amorphous Na2Si2O5, one H2O molecule, at one cell's lowest site, centred 0.79 Å from the nearest atom of the undisturbed glass, closest contact H to O 1.51 Å | PBE0-D3(BJ) on r2SCAN+rVV10 geometries (remark: not checked against measurements; a learned potential made the glass; bonds of the glass change; for the intact gas, which may also react with the glass) | insertion energy (from the gas phase, negative when bound) -1.08 eV
Rh(hfac)(CO)$_2$* → Rh(hfac)(CO)* + CO* on Rh(111) with 11.4 Al atoms nm⁻² preadsorbed, 1.57 nm² cell, hfac: hexafluoroacetylacetonate | r2SCAN+rVV10//rev-vdW-DF2 (remark: the same calculation in rev-vdW-DF2 missed its lab check on clean surfaces' barriers; the surface itself rearranges; it may split as it lands; the layer has a lower arrangement that the search missed; the search may have missed a lower arrangement of the layer; the slab's lower magnetic state isn't used) | energy barrier for the surface reaction from the adsorbed initial state 0.45 eV
atomic silicon on Pd(111), 1.7 Si atoms/nm², most stable site | rev-vdW-DF2 | Si vib. freq. (fixed host, min. of 3 modes) 218 cm⁻¹ | middle of the three vibrational frequencies of Si (host atoms fixed) 220 cm⁻¹ | frozen-host frequency of the hardest of the three vibrational modes of the silicon atom 333 cm⁻¹
clean m-HfO$_2$($\bar{1}$11), ligand transfer O* + BBr3 → O-BBr2* + Br*, which hands Br to a top Hf atom (originally bonded to 6 O), 1.31 nm² cell | rev-vdW-DF2//r2SCAN+rVV10 (remark: not checked against measurements; a higher saddle may lie on the way; the saddle covers only a later part of the step) | transition-state energy relative to the separated reactants -2.50 eV
wurtzite GaN [P63mc], Ca on Ga's site next to Cd on Ga's site, charge +1, spin 3/2, about C1 symmetry, nucleus: Ga with 4 N at 1.91 to 1.95 Å, 4.09 Å from the atom with the most spin | DD-PBE0 on HSE06 geometries (remark: a state with opposed spins is lower; the ground state is unsure) | ⁶⁹Ga nuclear quadrupole coupling eQV_zz/h -9.55 MHz | Voronoi spin population of the atom -0.004 electrons
HfZrO$_4$ (HZO) [Pc], Ti$_{\mathrm{Hf}}$-Mg$_{\mathrm{Hf}}$, an ordered alloy, in its lowest form at each charge | hybrid DFT (HSE06) (remark: not checked against measurements) | algebraically smallest eigenvalue of P$_{ij}$, the elastic dipole tensor, in the 0 charge state (positive if the crystal expands) -8.7 eV | second-largest principal component of the elastic dipole tensor for charge state 0 (positive if the defect expands the lattice) -3.3 eV | largest principal value of the elastic dipole tensor in charge state 0 (positive for lattice expansion) 4.3 eV
a-Si$_2$N$_2$O with 1.7 NH$_2$/nm², 3.4 OH/nm² and 3.4 NH/nm², C atom (bonded to O and 2 C, and to N of the surface) of intact adsorbed acetone, coverage 0.85 per nm² | r2SCAN+rVV10 (remark: one small patch, and a learned potential made the glass; the surface is metastable, as it has a lower form) | interatomic distance between bonded C and O atoms 1.43 Å | bond length d(C-C) 1.51 Å | interatomic distance of the C-N bond (adsorbate to substrate) 1.48 Å | vertical distance above the highest heavy atom of the adsorbate-free surface 0.4 Å
cubic Y2O3 [Ia-3], interstitial Pt, in the lowest form on its migration path | hybrid DFT (HSE06) (remark: not checked against measurements) | algebraically smallest eigenvalue of P$_{ij}$, the elastic dipole tensor, in the 0 charge state (positive if the crystal expands) 15.5 eV | second-largest principal component of the elastic dipole tensor for charge state 0 (positive if the defect expands the lattice) 21.0 eV | largest principal value of the elastic dipole tensor in charge state 0 (positive for lattice expansion) 24.0 eV
cubic Ir (iridium) [Fm$\bar{3}$m], vacancy-assisted potassium migration, on Ir's site, paired with a vacancy of Ir | DFT (r2SCAN) (remark: this method missed its lab check on differences between solutes) | activation energy of diffusion with equilibrium vacancies 3.40 eV | activation energy of diffusion at a fixed vacancy concentration 1.75 eV
reaction Sc(MeCp)3* → Sc(MeCp)2* + (MeCp)* on Al/Sc-terminated Al3Sc(111) precovered with 15.3 Al per nm², 2.03 nm² cell | r2SCAN+rVV10//rev-vdW-DF2 (remark: the same calculation in rev-vdW-DF2 missed its lab check on clean surfaces' barriers; the surface itself rearranges; the barrier may be too high, as the path starts above the reactants' lowest state; only an estimate, as no saddle converged) | energy barrier for the surface reaction from the adsorbed initial state 1.06 eV
Sn-doped GaSb (F-43m, 6.25% of Ga sites substituted, 1.1×10²¹ cm⁻³), periodic array of neutral dopants, at the undoped r2SCAN+rVV10 lattice, no spin-orbit coupling | TASK on r2SCAN geometries (remark: not checked against measurements) | ε$_F$ − ε$_c$ for rigid undoped-host bands at matched electron concentration 0.700 eV | electronic density of states at E$_F$ from the undoped band structure, rigidly filled with the same number of conduction electrons 5.5e+21 per eV per cm³
CHOH adsorbed at Ru(10$\bar{1}$5) with 1.2 nm⁻² of pre-adsorbed chd, 1.69 nm² cell, chd: 1,3-cyclohexadiene | optB88-vdW//rev-vdW-DF2 (remark: the same calculation in rev-vdW-DF2 missed its lab check on clean surfaces; the clean surface's cell may differ in width) | adsorption energy difference from the bare surface (positive if weaker) -0.06 eV
c-indium oxide, vanadium substitutional on indium, charge 0, spin 1, on the In site with 6 O at a mean 2.19 Å, about C2 symmetry, nucleus: In with 6 O at 2.14 to 2.23 Å, 3.33 Å from the atom with the most spin, mean of 2 alike | r2SCAN on HSE06 geometries (remark: rough, as it's sensitive to the k-mesh; the isotropic part lacks core polarization) | isotropic hyperfine coupling constant a$_{iso}$ for ¹¹⁵In 83.6 MHz | ¹¹⁵In dipolar hyperfine coupling T (A∥ = A$_{iso}$ + 2T) 1.16 MHz
tetragonal MoSi$_2$ (molybdenum disilicide) [I4/mmm], (001) cleavage with Zr replacing Mo atoms at the fracture plane, C11b structure, 2.44 Zr per nm² or 1 per 4 primitive cells of the plane, neutral cell, cut between atomic planes 1.33 Å apart, with Si outermost on both sides | PBEsol on rescaled r2SCAN geometries (remark: not checked against measurements) | change in relaxed work of separation per Zr atom (bulk-to-surface segregation energy, negative if embrittling) -1.59 eV | change in relaxed work of separation ΔW$_{sep}$/W$_{sep}$,0 relative to the pure crystal -11.8 % | relaxed W$_{sep}$ (total for the two surfaces) 4.65 J m-2
peracetic acid oxidation of the Si–C bond of the low-k organosilicate model cluster Si(OSiH$_3$)$_2$(OH)–CH$_3$ in water, 3 further explicit waters, etchant at 1 mol/L, multistep oxidation | LC-ωPBE-D3(BJ)/SMD//B3LYP-D4 (remark: this method missed its lab check) | ΔG‡(25 °C, largest rise from reactants or any earlier minimum) 182.5 kJ/mol | log10 of the Eyring rate constant per bond (s⁻¹) at 25 °C and 1 M etchant -19.2
CdI2-type hafnium disulfide, point defect Ti$_{\mathrm{i}}$ | hybrid DFT (HSE06) | closest titanium–sulfur distance, charge state +3 2.48 Å | closest titanium–sulfur distance, charge state +2 2.54 Å | closest titanium–sulfur distance, charge state +1 2.53 Å
rearranged F-bearing amorphous Al$_2$O$_3$ surface in which 5.4 O atoms per nm² have each been replaced by 2 F, 1.11 nm² cell | rev-vdW-DF2//r2SCAN+rVV10 (remark: a rebuilt layer, which a real surface needn't reach; one patch of a glass that a learned potential made) | vacuum level offset between the modified and unmodified surfaces (modified minus unmodified), referenced to the bulk-like region of the slab -0.60 eV
W(C$_2$H$_5$)F(a) → WF(a) + C$_2$H$_5$(a) on the tungsten (110) surface | optB88-vdW//rev-vdW-DF2 (remark: the same calculation in rev-vdW-DF2 missed its lab check) | energy barrier for the surface reaction from the adsorbed initial state 0.72 eV
cubic Zn$_4$SeS$_3$ [P$\bar{4}$3m], point defect Au$_{\mathrm{Zn}}$, an ordered alloy | r2SCAN with HSE06 band edges + a polaron self-interaction correction (remark: such peaks were too low in GaN; this method missed its lab check on levels) | photoluminescence peak energy for radiative recombination of a conduction-band electron with the defect in charge state 0 1.59 eV
V interstitial in a-Ni$_{55}$W$_{45}$, relaxed from the largest voids, mean over sites | PBEsol on r2SCAN geometries (remark: not checked against measurements; a learned potential made the glass) | dissolution energy relative to bulk V -0.23 eV | solution energy at the transition state of the lowest-barrier hop (bulk V reference) 2.23 eV
amorphous Ga-Zn oxide (Ga:Zn = 2:1), Ga atom (with a share of the trapped electrons; neighbours O at 1.87, 1.94 and 1.95 Å; nearest metal Zn at 2.33 Å; 5.92 Å from the defect) at interstitial H (charge -1; as a hydroxyl; nearest metals Zn at 2.3 Å, Ga at 2.4 Å, Zn at 2.9 Å, Ga at 2.9 Å and Ga at 3.1 Å) | r2SCAN ΔSCF (remark: not checked against measurements; a learned potential made the glass; metals trap two of the electrons; includes a lasting rearrangement of the glass; without the cell's charged background, about 0.2 eV higher per unit of positive charge) | ΔE$_B$(Ga 2p) with respect to the pristine-film Ga average -0.99 eV
bare β-Si3N4(0001), reaction ZrCl4 → ZrCl3* + Cl* (dissociative adsorption), 1.50 nm² cell | r2SCAN+rVV10 (remark: other bonds change too) | ZPE correction to the activation energy relative to the adsorbed state -0.05 eV | ΔZPE‡ relative to the separated reactants 0.03 eV | ΔZPE of reaction from the separated reactants to the product 0.05 eV
amorphous Zr2Al2O7, reaction Zr-O + H2 → Zr-H + H-O of one molecule with one Zr-O bond, at one 2.17 Å bond picked as typical, with the attacked Zr bonded to 7 O, and the leaving O to 1 Al and 2 Zr at angles of 97° and 107° to the bond | rev-vdW-DF2 on r2SCAN+rVV10 geometries (remark: the same calculation in r2SCAN+rVV10 missed its lab check on reaction energies; a learned potential made the glass; other bonds change too; the search is unsure in glasses with a metal; the attacked bond doesn't fully break) | overall reaction energy from the free gas molecule and guest-free glass to the product (negative if downhill) 1.84 eV
4H-silicon carbide, Mg$_{\mathrm{Si}}$-B$_{\mathrm{Si}}$, 4H polytype, charge +1, spin 1, on the quasi-cubic site of Si and the quasi-cubic site of Si, about C1 symmetry, nucleus: B with 4 C at 1.62 to 1.82 Å, part of the defect, 3.62 Å from the atom with the most spin | r2SCAN on HSE06 geometries (remark: in a test radical the isotropic part was over 25% off the all-electron value) | a$_{iso}$(¹¹B) -0.63 MHz | b(¹¹B) (A∥ = a + 2b) 0.10 MHz